Simulation summary

Compound	Space group	Method	Calculated band gap [eV]
Tl3OsCl7	Cm	hybrid DFT (HSE06)	1.27